compound, space group, case, method, remark, isotropic ²⁷Al HFCC [MHz], axial part b of the aluminum-27 hyperfine interaction (A∥ = A_iso + 2b) [MHz]
wurtzite AlN, P63mc, "Pt on Al's site, charge 0, spin 3/2, about C3v symmetry, nucleus: Al with 4 N at 1.89 to 1.91 Å, 5.02 Å from the atom with the most spin", DD-PBE0 on HSE06 geometries, the isotropic part lacks core polarization, 2.61, 0.43
corundum (alumina), -, "Mo-for-Al substitution, charge +1, spin 1, about C1 symmetry, nucleus: Al with 6 O at 1.85 to 1.97 Å, 3.29 Å from the atom with the most spin", HSE06, the isotropic part lacks core polarization, 7.63, 0.88